Task: estimate the r2SCAN result for Zr3Cu4Zn4 (C2/m).
Answer: absorptive part of the interband relative permittivity at 3 eV 12 and absorptive part of the interband relative permittivity at 5 eV 10

Task: estimate the r2SCAN result for Y2Co3Si (R-3m).
Answer: absorptive part of the interband relative permittivity at 0.5 eV 64, absorptive part of the interband relative permittivity at 0.75 eV 58, absorptive part of the interband relative permittivity at 1 eV 47, absorptive part of the interband relative permittivity at 1.25 eV 33, absorptive part of the interband relative permittivity at 1.5 eV 25 and absorptive part of the interband relative permittivity at 2 eV 18

Task: estimate the r2SCAN result for SrCaZn (I4mm).
Answer: absorptive part of the interband relative permittivity at 3 eV 3.0 and absorptive part of the interband relative permittivity at 5 eV 3.6

Task: estimate the r2SCAN result for Mg₈In₂Bi (C2/m).
Answer: absorptive part of the interband relative permittivity at 3 eV 7.2 and absorptive part of the interband relative permittivity at 5 eV 1.6

Task: estimate the r2SCAN result for AgAu6Zn2 (C2/m).
Answer: absorptive part of the interband relative permittivity at 0.5 eV 77, absorptive part of the interband relative permittivity at 0.75 eV 47, absorptive part of the interband relative permittivity at 1 eV 25, absorptive part of the interband relative permittivity at 1.25 eV 13, absorptive part of the interband relative permittivity at 1.5 eV 7.7 and absorptive part of the interband relative permittivity at 2 eV 3.6

Task: estimate the r2SCAN result for LiPd₇ (Fm3̄m).
Answer: absorptive part of the interband relative permittivity at 3 eV 9.3 and absorptive part of the interband relative permittivity at 5 eV 4.6

Task: estimate the r2SCAN+U result for VMo₂O₆ (P4₂/mnm).
Answer: absorptive part of the interband relative permittivity at 0.5 eV 18, absorptive part of the interband relative permittivity at 0.75 eV 22, absorptive part of the interband relative permittivity at 1 eV 12, absorptive part of the interband relative permittivity at 1.25 eV 6.1, absorptive part of the interband relative permittivity at 1.5 eV 4.3 and absorptive part of the interband relative permittivity at 2 eV 2.8

Task: estimate the r2SCAN result for MgAg5Ga6 (C2/m).
Answer: absorptive part of the interband relative permittivity at 3 eV 6.7 and absorptive part of the interband relative permittivity at 5 eV 3.9

Q: What does r2SCAN give for LaIrGa (P-62m)?
A: The absorptive part of the interband relative permittivity at 3 eV is 15 and the absorptive part of the interband relative permittivity at 5 eV is 11.

Task: estimate the r2SCAN result for La3Ag2In (P4/mmm).
Answer: absorptive part of the interband relative permittivity at 0.5 eV 51, absorptive part of the interband relative permittivity at 0.75 eV 35, absorptive part of the interband relative permittivity at 1 eV 33, absorptive part of the interband relative permittivity at 1.25 eV 30, absorptive part of the interband relative permittivity at 1.5 eV 23 and absorptive part of the interband relative permittivity at 2 eV 15

Q: What does r2SCAN give for AgAu5Si (P4/mmm)?
A: The absorptive part of the interband relative permittivity at 0.5 eV is 77, the absorptive part of the interband relative permittivity at 0.75 eV is 38, the absorptive part of the interband relative permittivity at 1 eV is 24, the absorptive part of the interband relative permittivity at 1.25 eV is 19, the absorptive part of the interband relative permittivity at 1.5 eV is 16 and the absorptive part of the interband relative permittivity at 2 eV is 8.7.

Q: What does r2SCAN give for Y₂Ge₃ (P4/mbm)?
A: The absorptive part of the interband relative permittivity at 3 eV is 16 and the absorptive part of the interband relative permittivity at 5 eV is 9.3.

Task: estimate the r2SCAN result for ScMoGe (P4/nmm).
Answer: absorptive part of the interband relative permittivity at 0.5 eV 39, absorptive part of the interband relative permittivity at 0.75 eV 34, absorptive part of the interband relative permittivity at 1 eV 42, absorptive part of the interband relative permittivity at 1.25 eV 40, absorptive part of the interband relative permittivity at 1.5 eV 26 and absorptive part of the interband relative permittivity at 2 eV 22

Q: What does r2SCAN give for SrCaRh₂Ge₂ (P4mm)?
A: The absorptive part of the interband relative permittivity at 3 eV is 10 and the absorptive part of the interband relative permittivity at 5 eV is 5.6.

Q: What does r2SCAN+rVV10 give for Sr₇Sb₃N₂ (I4/mmm)?
A: The absorptive part of the interband relative permittivity at 0.5 eV is 13, the absorptive part of the interband relative permittivity at 0.75 eV is 6.4, the absorptive part of the interband relative permittivity at 1 eV is 2.0, the absorptive part of the interband relative permittivity at 1.25 eV is 1.3, the absorptive part of the interband relative permittivity at 1.5 eV is 0.36 and the absorptive part of the interband relative permittivity at 2 eV is 0.74.

Task: estimate the r2SCAN result for NdAuAl (Pnma).
Answer: absorptive part of the interband relative permittivity at 0.5 eV 49, absorptive part of the interband relative permittivity at 0.75 eV 37, absorptive part of the interband relative permittivity at 1 eV 42, absorptive part of the interband relative permittivity at 1.25 eV 30, absorptive part of the interband relative permittivity at 1.5 eV 22 and absorptive part of the interband relative permittivity at 2 eV 17

Task: estimate the r2SCAN+rVV10 result for La₄BiTe₃ (R3̄m).
Answer: absorptive part of the interband relative permittivity at 3 eV 5.8 and absorptive part of the interband relative permittivity at 5 eV 9.9

Task: estimate the r2SCAN+rVV10 result for SrBi2 (P21/m).
Answer: absorptive part of the interband relative permittivity at 3 eV 10 and absorptive part of the interband relative permittivity at 5 eV 5.4

Q: What does r2SCAN give for PdAgZnGa (F4̄3m)?
A: The absorptive part of the interband relative permittivity at 0.5 eV is 20, the absorptive part of the interband relative permittivity at 0.75 eV is 5.6, the absorptive part of the interband relative permittivity at 1 eV is 2.8, the absorptive part of the interband relative permittivity at 1.25 eV is 1.9, the absorptive part of the interband relative permittivity at 1.5 eV is 1.9 and the absorptive part of the interband relative permittivity at 2 eV is 3.2.

Task: estimate the r2SCAN result for L12 Pt₃Sn (Pm3̄m).
Answer: absorptive part of the interband relative permittivity at 3 eV 18 and absorptive part of the interband relative permittivity at 5 eV 9.1

Task: estimate the r2SCAN result for TiPt3Al (C2/c).
Answer: absorptive part of the interband relative permittivity at 0.5 eV 53, absorptive part of the interband relative permittivity at 0.75 eV 37, absorptive part of the interband relative permittivity at 1 eV 31, absorptive part of the interband relative permittivity at 1.25 eV 28, absorptive part of the interband relative permittivity at 1.5 eV 24 and absorptive part of the interband relative permittivity at 2 eV 25

Q: What does r2SCAN give for Ti₂Co₃Ni₃ (Pmmm)?
A: The absorptive part of the interband relative permittivity at 3 eV is 30 and the absorptive part of the interband relative permittivity at 5 eV is 7.3.

Task: estimate the r2SCAN+rVV10 result for La₅HgTe₄ (I4/m).
Answer: absorptive part of the interband relative permittivity at 0.5 eV 37, absorptive part of the interband relative permittivity at 0.75 eV 39, absorptive part of the interband relative permittivity at 1 eV 29, absorptive part of the interband relative permittivity at 1.25 eV 16, absorptive part of the interband relative permittivity at 1.5 eV 11 and absorptive part of the interband relative permittivity at 2 eV 5.3

Task: estimate the r2SCAN result for Ti6Mo5Ni (Cmmm).
Answer: absorptive part of the interband relative permittivity at 0.5 eV 163, absorptive part of the interband relative permittivity at 0.75 eV 80, absorptive part of the interband relative permittivity at 1 eV 55, absorptive part of the interband relative permittivity at 1.25 eV 38, absorptive part of the interband relative permittivity at 1.5 eV 25 and absorptive part of the interband relative permittivity at 2 eV 17